First-principles data

1. splitting of surface-bound Al(N(CH$_{3}$)$_{3}$) into Al and N(CH$_{3}$)$_{3}$ adsorbates on a Ni$_{2}$Al$_{3}$(10-11) slab terminated by a layer of aluminum: rev-vdW-DF2 r(Al···N) of the scissile bond in the transition structure 3.43 angstrom, TS imaginary mode frequency with a frozen slab (absolute value) 47 1/cm, net atomic Bader charges summed over the adsorbate in the transition state -0.05 e, zero-point energy correction to the forward activation energy -0.07 eV